Simulation summary

formula  space group  case  method  surface energy per unit area [J/m^2]
(101)-oriented triclinic P₄O₇Se surface  No. 2  -  r2SCAN+D4  0.1
(100)-oriented cubic SnCaF₆ surface  No. 225  -  r2SCAN meta-GGA  0.4
trigonal calcium phosphide (Ca₃P₂)  No. 164  (0001) slab  r2SCAN meta-GGA  0.6
MnFe4  Fmmm  (115) surface  r2SCAN meta-GGA  2.2